{"formula": "pristine Ru(0001)", "case": "reaction [C2H3O2]* + Hf(OtBu)4 → OtBu* + [C2H3O2]Hf(OtBu)3* (Hf(OtBu)4 = tetrakis(tert-butoxo)hafnium) at a full inhibitor layer of acetic acid (bound by AcOH → C2H3O2* + ½ H2; 7.6 per nm²), less one molecule per cell,, cell footprint 1.57 nm², gas pressure set to 10 Pa", "xc": "transition-state theory on r²SCAN+rVV10", "remark": "not checked against measurements; from a constrained structure, not a true saddle; the final products' energy is unknown; with estimated vibrations", "log10(net TOF / s⁻¹) at 150 °C, without competing reactions": -53.3, "log10(net TOF / s⁻¹) at 250 °C, without competing reactions": -44.2, "log10(net TOF / s⁻¹) at 350 °C, without competing reactions": -37.9}
{"formula": "a Si dangling bond (backed by three N) near the interface of Si3N4 on the polar faces of GaN", "case": "1.0 Å into the amorphous Si3N4 from interface 2, the N face, (000-1), of GaN against Si3N4, total charge 0, reaction: Si-H + H2O → Si-OH + H2", "xc": "r²SCAN + harmonic transition-state theory", "remark": "one path at one site in one model; only H's modes are counted; no tunnelling; not checked against measurements", "kH/kD for the forward reaction at 125 °C": 4.8, "kH/kD for the forward reaction at 400 °C": 2.7, "hydrogen/deuterium rate ratio of the back reaction at 125 °C": 2.3, "hydrogen/deuterium rate ratio of the back reaction at 400 °C": 2.1}
{"formula": "gas-phase dissociative ionization e⁻ + Cu(dmap) → Cu⁺ + dmap + 2 e⁻", "case": "dmap: 1-dimethylamino-2-propoxo", "xc": "r²SCAN-D4//ωB97X-D3(BJ)", "remark": "not checked against measurements", "thermodynamic threshold energy at 0 K [eV]": 11.17}
{"formula": "added fluorine atom in amorphous Ru50Ta50", "case": "not ZPE-corrected, lowest-energy site of one cell, surrounding Ta atoms at 2.12, 2.17, 2.21 and 2.23 Å", "xc": "RPBE on rescaled r²SCAN geometries", "remark": "not checked against measurements; a learned potential made the glass", "energy change per atom on dissolving from F2 gas into the most stable site [eV]": -1.36}
{"formula": "CH3CH2CH2CH3 adsorbed on the Al-terminated RuAl(100) surface", "xc": "optB88-vdW//rev-vdW-DF2", "remark": "the same calculation in rev-vdW-DF2 missed its lab check on binding energies", "ΔG_ads (harmonic approximation, 200 °C, 10 Pa) [eV]": 0.66, "ΔG_ads (harmonic approximation, 300 °C, 10 Pa) [eV]": 0.89, "ΔG_ads (harmonic approximation, 400 °C, 10 Pa) [eV]": 1.11}
{"formula": "Pt(111) with one Pt atom 2.3 Å below the surface replaced by W", "xc": "r²SCAN+rVV10 on rescaled rev-vdW-DF2 geometries", "remark": "the same calculation in rev-vdW-DF2 missed its lab check on pure metals; reference state: run without spin, though it may be magnetic", "segregation energy ΔE_seg referenced to a like site 4.6 Å beneath the surface (negative values favour this site) [eV]": -0.18}
{"formula": "thermally activated (plasma-free) ALD of NiAl on NiAl(110) exposing both Al and Ni, exposures in the order Ni(PF3)4, AlCl3, H2", "case": "doses: 10 Pa for 2 s then 100 Pa for 10 s then 100 Pa for 10 s, with 5 s purges", "xc": "a mean-field microkinetic model on optB88-vdW//rev-vdW-DF2 (worse than guessing on published processes)", "remark": "this model missed its lab check; no growth of NiAl; that may be false, as this functional puts deposition too far uphill", "net growth per cycle (GPC) of Al at 400 °C [atoms/nm²]": 0.00, "net growth per cycle (GPC) of Ni at 400 °C [atoms/nm²]": 0.00}
{"formula": "gas-phase ion-pair formation e⁻ + Co(CO)(NO)(CNMe) → Co(CO)(NO)⁺ + CNMe⁻ (as loosely held pieces) + e⁻", "case": "CNMe: methyl isocyanide", "xc": "r²SCAN-D4//ωB97X-D3(BJ)", "remark": "not checked against measurements", "thermodynamic threshold energy at 0 K [eV]": 9.89}
{"formula": "the gas-phase protolysis TiCl4 + (CH3)2NNH2 → Ti(CH3N(CH3)NH)Cl3 + HCl", "xc": "ωB97M-V//ωB97X-D3(BJ)", "remark": "this method missed its lab check on transition metals' reaction enthalpies", "298 K reaction enthalpy [kJ mol⁻¹]": -13.9, "ΔGr at 1 bar and 100 °C [kJ mol⁻¹]": -6.9, "ΔGr at 1 bar and 200 °C [kJ mol⁻¹]": -4.9, "ΔGr at 1 bar and 300 °C [kJ mol⁻¹]": -3.1, "ΔGr at 1 bar and 400 °C [kJ mol⁻¹]": -1.5}
{"formula": "the reaction AlH2F* → AlH2* + F* on Al/Co-terminated CoAl(110)", "xc": "rev-vdW-DF2", "Al-F bond length in the transition state (breaking bond) [Å]": 2.79, "imaginary frequency of the transition state (magnitude, rigid slab) [1/cm]": 96, "q_ads(TS), net Bader charge [e]": -0.17, "ZPVE correction to the forward barrier height [eV]": 0.00}
{"formula": "polar orthorhombic (Pca21) Hf0.5Zr0.5O2 with Al on 6.25% of the cation sites, Ge on 3.12% of the cation sites and compensating vacancies on 1.56% of the O sites", "case": "stress-free, one quasi-random Zr15Hf14Al2GeO63 cell, single domain, axis 1 the long one and 3 along the polarization as counted from fluorite", "xc": "GGA-PBEsol", "remark": "not checked against measurements; uncertain, as one strain is very soft", "piezoelectric strain coefficient d33 [pm/V]": -2.0, "piezoelectric strain coefficient d31 [pm/V]": -6.7, "piezoelectric strain coefficient d32 [pm/V]": -2.4, "piezoelectric strain coefficient d15 [pm/V]": -8.5, "piezoelectric strain coefficient d24 [pm/V]": 14.4}
{"formula": "aqueous cleavage of the Ge-O bond of Ge(GeH3)3-OH (a cluster model of germanium) by F⁻", "case": "3 additional explicit water molecules, 1 M etchant, associative mechanism", "xc": "ωB97M-V/SMD//B3LYP-D4", "remark": "this method missed its lab check; no saddle was found, so a constrained structure stands in for it", "electronic energy ΔE of the first TS (formation of the germanium-fluorine bond) with the isolated reactants as zero [kJ mol⁻¹]": 1.3}
{"formula": "fluorinated α-phase Al2O3(0001) with 15.3 F per square nanometre", "case": "reaction Al* + 3 F* + iPrOH(g) → Al vacancy + AlF2(OiPr)(g) + HF(g) at a top Al atom (originally bonded to 3 O and 3 F), periodic surface cell, 1.37 nm² in area", "xc": "ωB97M-V//r²SCAN+rVV10", "remark": "r2SCAN+rVV10 missed its lab check on which materials etch", "overall reaction energy per atom removed [eV]": 5.11}
{"formula": "amorphous InGaZnO4", "case": "Zn atom (neighbours O at 1.94, 1.96 and 2.01 Å; H at 1.62 Å; nearest metal Zn at 2.99 Å; 1.62 Å from the defect) at interstitial H (charge -1; as H on metal; nearest metals Zn at 1.6 Å, Zn at 1.8 Å, Ga at 2.6 Å, Zn at 2.7 Å and In at 3.2 Å)", "xc": "r²SCAN", "remark": "such values missed their lab check; a learned potential made the glass; usually not the lowest form at this charge", "nuclear quadrupole coupling constant C_Q of ⁶⁷Zn [MHz]": 19.4, "quadrupolar asymmetry": 0.51}
{"formula": "H-terminated Si(100)-(2×1) (one H per dimer atom)", "case": "etch step H2O2(g) → H2O (near the surface, with no covalent bond to it) + O (on a further Si and its neighbour Si), with the surface's Si-Si parted (the first reaction of H2O2 near the Si-Si dimer bond of (*Si)2(*SiH)SiH; biaxially strained by +2%), simulation box with 1.23 nm² in-plane area", "xc": "HSE06-D3(BJ)//r²SCAN+rVV10", "remark": "not checked against measurements", "initial-state adsorption energy Ead (negative for binding) [eV]": -0.27, "reaction energy from separated reactants to product [eV]": -4.87}
{"formula": "first transition state in the aqueous cleavage of the Si-O bond of Si(OH)3-OAs(OH)2 (a cluster model of arsenic-doped oxide) by water", "case": "3 further explicit waters, in pure water, associative path; at this point: Si-O forms", "xc": "B3LYP-D4/C-PCM", "d(Si–O) for the bond to the leaving group [Å]": 1.688, "imaginary-mode frequency νi (magnitude) [1/cm]": 136, "Si···O distance for the bond being formed [Å]": 2.379, "angle θ between the incipient bond and the bond to the leaving group (LG) [degrees]": 176}